r2SCAN+U predicts that Cs₂NpBr₂Cl₄ (I4/mmm, No. 139) has an EFG Vzz (Cs) of 0.94 ×10²¹ V/m², an asymmetry parameter of the electric field gradient at Cs of 0.00, a magnitude of e²qQ/h at the Cs site of 0.078 MHz, a maximum cesium nuclear quadrupole resonance (NQR) frequency of 0.017 MHz, an EFG Vzz (Br) of 8.13 ×10²¹ V/m² and an asymmetry parameter of the electric field gradient at Br of 0.00. DFT-r2SCAN gives LaPdZnAl₂ (Imm2, No. 44) a lightness (L*) of 79, a CIELAB a* of 3, a CIELAB b* of 2 and a CIE 1976 a,b chroma of 4. DFT-r2SCAN gives YIr2CuB (P4/mmm) an EFG Vzz (Y) of -8.33 ×10²¹ V/m², an asymmetry parameter of the electric field gradient at Y of 0.00, an EFG Vzz (Cu) of -2.74 ×10²¹ V/m², an asymmetry parameter of the electric field gradient at Cu of 0.00, a magnitude of e²qQ/h at the Cu site of 14.6 MHz and a maximum copper nuclear quadrupole resonance (NQR) frequency of 7.28 MHz. DFT-r2SCAN gives MgRh₆SiP₃ (P6̄m2, No. 187) a shortest Rh–P bond length of 2.31 Å, a shortest Rh–Si bond length of 2.48 Å and a shortest Mg–P bond length of 2.89 Å. DFT-r2SCAN gives Ir₂WAl (P4/mmm, No. 123) an avg. Bader charge (Ir) of -1.63 e, an avg. Bader charge (W) of 1.01 e and an avg. Bader charge (Al) of 2.26 e. DFT-r2SCAN predicts that YAsSe (I4/mmm) has an absorption cross section per unit volume of a small sphere in water from 400 to 700 nm of 22 μm²/μm³ and an absorption cross section per unit volume of a small sphere in water from 700 to 1350 nm of 4.5 μm²/μm³. DFT-r2SCAN predicts that AgIn₂Ga₂ (Ibam, No. 72) has a g(EF) of 0.34 per eV per atom. r2SCAN+rVV10 gives UP₂S₇ (Fddd, No. 70) a bulk modulus K of 18 GPa. DFT-r2SCAN predicts that KNaCuF₆ (P312, No. 149) has an effective mass of electrons in the (001) plane of 50 mₑ and a me* along c of 32 mₑ. r2SCAN+U predicts that ZnScCrO4 (Imma) has a 11 component of the elastic stiffness tensor in Voigt notation of 274 GPa, a 12 component of the elastic stiffness tensor in Voigt notation of 105 GPa, a 13 component of the elastic stiffness tensor in Voigt notation of 135 GPa, a 22 component of the elastic stiffness tensor in Voigt notation of 308 GPa, a 23 component of the elastic stiffness tensor in Voigt notation of 140 GPa and a 33 component of the elastic stiffness tensor in Voigt notation of 258 GPa. DFT-r2SCAN predicts that Lu₃Ru (Pnma, No. 62) has a 44 component of the elastic stiffness tensor in Voigt notation of 31.0 GPa, a 55 component of the elastic stiffness tensor in Voigt notation of 43.9 GPa and a 66 component of the elastic stiffness tensor in Voigt notation of 43.1 GPa. DFT-r2SCAN predicts that Cu₂HgMnSe₄ (I4̄2m, No. 121) has a g(EF) of 0.37 per eV per atom. DFT-HSE06 predicts that Sr6Si2NF (Fm-3m) has a calculated energy gap of 0.38 eV. r2SCAN+U gives K₃PuO₄(OH)₂·2H₂O (P2₁/c, No. 14) an absolute value of the spin moment μS at the Pu site (SOC included) of 0.96 Bohr magnetons and a total spin moment (SOC included) of 0.95 μB per formula unit. DFT-r2SCAN predicts that Y4Ir3Au (P4/mmm) has a wavelength of the dip in R(λ) of 420 nm and a reflectivity at the dip of 36 %. DFT-r2SCAN gives ordered K₀.₈₇₅Li₀.₁₂₅Si (Pa3̄, No. 205) an average Bader volume of K of 24.5 Å^3, an average Bader volume of Li of 3.9 Å^3 and an average Bader volume of Si of 39.0 Å^3. DFT-r2SCAN gives cobalt disulfide (CoS₂) (C2/m, No. 12) a Co 3d orbital occupancy per atom of 7.7, a centroid of the occupied Co 3d PDOS (EF = 0) of -2.50 eV, a S 3p orbital occupancy per atom of 4.3 and a centroid of the occupied S 3p PDOS (EF = 0) of -4.71 eV. DFT-r2SCAN predicts that Ir₂InB (Imm2, No. 44) has a lightness (L*) of 76, a CIELAB a* of -1, a CIELAB b* of 5 and a CIE 1976 a,b chroma of 5. DFT-r2SCAN gives MnAsS (Pmn2₁, No. 31) a partial DOS of Mn 3d states at EF per eV and Mn atom of 0.32, a partial DOS of As 4s states at EF per eV and As atom of 0.013, a partial DOS of As 4p states at EF per eV and As atom of 0.43 and a partial DOS of S 3p states at EF per eV and S atom of 0.10. DFT-r2SCAN gives Zr₃MnRh₂ (Cmmm, No. 65) a g(EF) of 0.85 per eV per atom. r2SCAN+rVV10 gives AgBiSn2Se4 (P2/m) a real part of the dielectric constant at a wavelength of 633 nm of -0.43 and a dielectric loss factor ε″ at 633 nm wavelength of 30. DFT-r2SCAN gives Pt₃Sb (Cmmm, No. 65) an avg. Bader charge (Pt) of -0.34 e and an avg. Bader charge (Sb) of 1.01 e. DFT-r2SCAN predicts that NbRh2Pt6 (P42/mnm) has an average interband ε₂ between 800 and 2500 nm of 63. DFT-r2SCAN gives Na2Sc2TiSe6 (C2/m) a magnitude of e²qQ/h at the Sc site of 2.14 MHz, a maximum scandium nuclear quadrupole resonance (NQR) frequency of 0.418 MHz, an EFG Vzz (Ti) of -0.93 ×10²¹ V/m², an asymmetry parameter of the electric field gradient at Ti of 0.64, a magnitude of e²qQ/h at the Ti site of 5.54 MHz and a maximum titanium nuclear quadrupole resonance (NQR) frequency of 1.14 MHz.